Computed values

SbSi31O64 [No. 5] | DFT-HSE06 | calculated bandgap energy 2.25 eV
intermetallic TaNi2 [No. 139], (112) slab | RPBE | ΔE_O (RPBE) -1.25 eV
B19 MoIr [No. 51] | DFT-r2SCAN | modulus of rigidity (G) 182 GPa | elastic modulus 462 GPa
cubic pyrochlore cadmium pyroniobate | DFT-HSE06 | ΔHf -2.19 eV per atom
ordered Hf0.875Zr0.125C2N4 [No. 5] | r2SCANh | average volume per atom 16.1 A^3/atom
C40 vanadium disilicide | DFT-r2SCAN | density ρ 4.75 g cm⁻³ | ΔE vs. competing phases -115 meV per atom | energy of cohesion 5.13 eV per atom | electronic density of states at the Fermi level N(EF) 0.52 per eV per atom [lab value: density 4.63 g/cm³ (C40)]
AgZn2GaSe4 [I-42m] | DFT-HSE06 | net spin moment 0.00 μ_B/atom
strontium tungsten nitride (SrWN3) [No. 1] | DFT-HSE06 | calculated bandgap energy 2.02 eV
intermetallic CaMg12 [No. 139] | r2SCAN+rVV10 | net spin moment 0.00 μ_B/atom
Ba2Co(PO4)2 [No. 14] | r2SCAN+U | energy to create one oxygen vacancy on a crystal facet 4.58 eV
CsAuTe [Pmma], (001) surface | r2SCAN+rVV10 | surface energy σ 0.18 J/m2
Ag2HgSnTe2S2 [No. 5] | a search for surface states (r2SCAN+rVV10) (remark: may differ on a face or cut of like energy; a learned potential puts a cut that couldn't be used 0.14 J/m² lower; a narrow gap among heavy atoms, without spin-orbit coupling) | calculated surface Eg with a semi-local functional 0.18 eV
hafnium molybdenum carbide (HfMoC2) [No. 160], interstitial Cu | DFT-r2SCAN | interstitial copper binding energy -3.98 eV | relaxation volume of one Cu interstitial 11.7 Å³ | change in the cell's net magnetic moment due to a single copper interstitial 0.00 μ_B
indium tantalum selenide (InTaSe2) [No. 187] | r2SCAN+rVV10 | density ρ 8.07 g cm⁻³ | ΔE vs. competing phases -17 meV per atom | energy of cohesion 4.84 eV per atom | electronic density of states at the Fermi level N(EF) 0.36 per eV per atom
TiAuGa2 [P4/mmm], (111) surface | RPA, on RPBE's structures | CO adsorption energy (RPA) -1.07 eV
D019 Ti3Ga | DFT-r2SCAN | modulus of rigidity (G) 57.5 GPa | elastic modulus 148 GPa
silver copper vanadium fluoride (Ag11CuV12F72) [No. 12] | DFT-HSE06 | calculated bandgap energy 0.06 eV
intermetallic Ti5Sn [No. 63] | DFT-r2SCAN | density ρ 5.56 g cm⁻³ | ΔE vs. competing phases 17 meV per atom | energy of cohesion 4.66 eV per atom | electronic density of states at the Fermi level N(EF) 0.63 per eV per atom
sodium zinc selenide (Na2ZnSe2) [No. 72], neutral vacancy on the Se sublattice, μ_Se at the Se-rich limit | r2SCAN+rVV10 | E_f 3.24 eV
moganite (silica), substitutional vanadium impurity at the Si site | the study of a defect (r2SCAN, against HSE06's band edges) | defect formation energy (DFE) with EF at the center of the band gap, under defect-favoring growth conditions 1.20 eV
SrGe2P2 [P42mc] | r2SCAN+rVV10 | bulk modulus B0 58 GPa
intermetallic Fe3Ni4Ga [No. 123] | DFT-r2SCAN | average volume per atom 11.4 A^3/atom
potassium tin arsenide (KSn3As3) [No. 62] | r2SCAN+rVV10 | density ρ 5.08 g cm⁻³ | ΔE vs. competing phases -30 meV per atom | energy of cohesion 3.23 eV per atom
mercury beryllium telluride (Hg4BeTe5) [No. 82] | r2SCAN+rVV10 | ΔHf -0.21 eV per atom